DFT results

monoclinic SnVSSe3 (Pm, monoclinic), free-standing 2D crystal, number of layers: 2
functional: rVV10
calculated bandgap: 0.0 eV

Zn5SSe2Te2 (Cm), (010) surface, 4.1 Å film
functional: HISS
calculated bandgap: 3.8 eV

orthorhombic ordered Sn1.5Ge2.5C (Imm2, orthorhombic)
functional: hybrid DFT (HSE06)
calculated bandgap: 0.0 eV

orthorhombic ordered Sc4Sn0.5Ge1.5N (Amm2, orthorhombic)
functional: HSE03
calculated bandgap: 0.0 eV

triclinic ordered YAgSTe0.5Se0.5 (P1, triclinic)
functional: DFT (r2SCAN)
calculated bandgap: 1.1 eV

tetragonal MgSr4Ba5 (P4/mmm, tetragonal), (110) face, film thickness 9.2 Å
functional: hybrid DFT (HSE06)
calculated bandgap: 0.0 eV

hexagonal SnPtLu (P-62m, hexagonal), (10-10) face, film thickness 19.1 Å
functional: DFT (PBEsol)
calculated bandgap: 0.0 eV

tetragonal NiLaAs2 (P4/nmm, tetragonal), (100) face, film thickness 4.0 Å
functional: mBEEF
calculated bandgap: 0.0 eV

trigonal Sc3AsS2 (P-3m1, trigonal), (10-10) face, film thickness 9.6 Å
functional: hybrid DFT (HSE06)
calculated bandgap: 0.0 eV

Al3B2P5 (Imm2)
functional: hybrid DFT (HSE06)
calculated bandgap: 1.3 eV

La2SSe2 (Cmcm)
functional: DFT (PBEsol)
calculated bandgap: 0.6 eV

orthorhombic AlAgZr (Cmcm, orthorhombic)
functional: HISS
calculated bandgap: 0.0 eV

rutile TiO2
functional: evGW0@PBEsol
calculated bandgap: 4.0 eV
lab value: band gap 3.0 eV (rutile, direct)

monoclinic HfCu2SSe2 (C2/m, monoclinic), (001) face, film thickness 6.6 Å
functional: hybrid DFT (HSE06)
calculated bandgap: 1.4 eV

monoclinic AgLa2As2S (C2/m, monoclinic)
functional: r²SCAN0
calculated bandgap: 1.7 eV

Ru2Si, (010) film, about 8 Å thick, with Co for the outermost Ru
functional: hybrid DFT (HSE06)
calculated bandgap: 0.0 eV

Ni6SnTeSe (I4mm)
functional: DFT (PBEsol)
calculated bandgap: 0.0 eV

orthorhombic ordered PbS0.2Te0.6Se0.2 (Imm2, orthorhombic)
functional: HSE12
calculated bandgap: 0.9 eV

tetragonal Cu4Pt5Co (P4/mmm, tetragonal), (110) face, film thickness 7.7 Å
functional: DFT (r2SCAN)
calculated bandgap: 0.0 eV

tetragonal SnHf2 (I4/mcm, tetragonal)
functional: HLE17
calculated bandgap: 0.0 eV

trigonal InCaNaF6 (P3, trigonal)
functional: GW (G0W0 from HSE06)
calculated bandgap: 8.7 eV

NiBi2 (Pa-3), (001) surface, 9.7 Å film
functional: DFT (PBEsol)
calculated bandgap: 0.0 eV

hexagonal YSeF (P63/mmc, hexagonal), (10-10) face, film thickness 10.5 Å
functional: HISS+SOC
calculated bandgap: 3.3 eV

tetragonal VZrN2 (P4/mmm, tetragonal)
functional: PBEsol+DMFT
calculated bandgap: 0.0 eV

Al3ZnBa, (100)-oriented film, t ≈ 13 Å, outermost Zn atoms replaced with Cd
functional: hybrid DFT (HSE06)
calculated bandgap: 0.0 eV

CsRb4Br5 (Immm), (100) surface, 9.8 Å film
functional: HSE12s
calculated bandgap: 4.9 eV

orthorhombic GaCd2LiSe2S2 (Fmm2, orthorhombic)
functional: hybrid DFT (HSE06)
calculated bandgap: 2.6 eV

monoclinic CuF3 (C2/m, monoclinic)
functional: HISS
calculated bandgap: 4.3 eV

rhombohedral MoNbHf2C4 (R3m, rhombohedral)
functional: r²SCAN-L
calculated bandgap: 0.0 eV

Na2CdSTe (P3m1), (11-20) surface, 11.4 Å film
functional: r²SCAN+SOC
calculated bandgap: 2.0 eV

orthorhombic Sn2Ta (Fddd, orthorhombic), (010) face, film thickness 7.3 Å
functional: hybrid DFT (HSE06)
calculated bandgap: 0.0 eV

tetragonal InCu3Se4 (I-42m, tetragonal)
functional: DFT (r2SCAN)
calculated bandgap: 0.0 eV